DFT results

## Ru(0001) surface with a (2×2) overlayer of O in hcp hollows at 0.25 ML coverage, band of the C-H stretch of CH3 bonded to N (the 4th highest in wavenumber of 4 such; one mode per cell) at the reacting site after the step Hf(NMe2)4 → Hf(NMe2)3* + NMe2*, 1.0 nm² cell
r2SCAN+rVV10 results
remark: the product may have lower forms
mean length of the stretching bonds: 1.120 Å
Cartesian force constant between the bond's two atoms (along the bond): 22.7 eV/Å²

## clean Ni(111), C atom (in C6H18N3Ti; bonded to 3 H and N; one of 6 alike) of the adsorbed product of the step Ti(NMe2)4 → Ti(NMe2)3* + NMe2*, coverage 1.20 per nm²
PBEsol ΔSCF on r2SCAN+rVV10 geometries results
remark: not checked against measurements; the product may have lower forms; the hole is probably overscreened in this small cell; a charge-transfer final state, so the main line may lie higher
core-level C 1s binding-energy shift (relative to C bonded to 3 H and N in gaseous Ti(NMe2)4, a mean over 8 such atoms, after adding the adsorbate-free surface's work function): 0.46 eV